| crystal | symmetry | method | result |
|---|---|---|---|
| YbCu3Fe4O12 | Im-3, cubic | r²SCAN+U | Yb-5d N(EF) per eV per Yb atom 0.006; Yb-4f N(EF) per eV per Yb atom 2.40; Cu-3d N(EF) per eV per Cu atom 0.034; Fe-3d N(EF) per eV per Fe atom 0.11; O-2p N(EF) per eV per O atom 0.16 |
| Mn4AlSnC2 | P-6m2, hexagonal | DFT (r2SCAN) | Mn-3d N(EF) per eV per Mn atom 0.81; Al-3p N(EF) per eV per Al atom 0.15; Sn-5s N(EF) per eV per Sn atom 0.088; Sn-5p N(EF) per eV per Sn atom 0.18; C-2p N(EF) per eV per C atom 0.069 |
| Sc12Ni5Sn | Immm, orthorhombic | DFT (r2SCAN) | Sc-3d N(EF) per eV per Sc atom 0.90; Ni-3d N(EF) per eV per Ni atom 0.39; Sn-5s N(EF) per eV per Sn atom 0.008; Sn-5p N(EF) per eV per Sn atom 0.20 |
| La2VN3 | C2/c, monoclinic | DFT (r2SCAN) | La-5d N(EF) per eV per La atom 0.33; La-4f N(EF) per eV per La atom 0.078; V-3d N(EF) per eV per V atom 0.69; N-2p N(EF) per eV per N atom 0.077 |
| Ca2MgAu3 | P-3m1, trigonal | DFT (r2SCAN) | Ca-3d N(EF) per eV per Ca atom 0.60; Au-5d N(EF) per eV per Au atom 0.042 |
| CeCr2Si2C | P4/mmm, tetragonal | DFT (r2SCAN) | Ce-5d N(EF) per eV per Ce atom 0.47; Ce-4f N(EF) per eV per Ce atom 1.84; Cr-3d N(EF) per eV per Cr atom 0.81; Si-3p N(EF) per eV per Si atom 0.12; C-2p N(EF) per eV per C atom 0.18 |
| Ba4AlAs4 | P4_2/nmc, tetragonal | r²SCAN+rVV10 | Ba-5d N(EF) per eV per Ba atom 0.28; Al-3p N(EF) per eV per Al atom 0.009; As-4s N(EF) per eV per As atom 0.008; As-4p N(EF) per eV per As atom 1.65 |
| Mg2NiIr5B2 | P4/mbm, tetragonal | DFT (r2SCAN) | Ni-3d N(EF) per eV per Ni atom 0.80; Ir-5d N(EF) per eV per Ir atom 0.40; B-2p N(EF) per eV per B atom 0.16 |
| Y6RhTe2 | Pnma, orthorhombic | r²SCAN+rVV10 | Y-4d N(EF) per eV per Y atom 0.65; Rh-4d N(EF) per eV per Rh atom 0.17; Te-5s N(EF) per eV per Te atom 0.008; Te-5p N(EF) per eV per Te atom 0.044 |
| Mo2Co3Rh3 | Amm2, orthorhombic | DFT (r2SCAN) | Mo-4d N(EF) per eV per Mo atom 0.69; Co-3d N(EF) per eV per Co atom 0.67; Rh-4d N(EF) per eV per Rh atom 0.60 |
| W2FeRh9 | P4/mmm, tetragonal | DFT (r2SCAN) | W-5d N(EF) per eV per W atom 0.35; Fe-3d N(EF) per eV per Fe atom 0.42; Rh-4d N(EF) per eV per Rh atom 0.53 |
| FeCo5Pt12 | Cmmm, orthorhombic | DFT (r2SCAN) | Fe-3d N(EF) per eV per Fe atom 0.33; Co-3d N(EF) per eV per Co atom 0.75; Pt-5d N(EF) per eV per Pt atom 0.34 |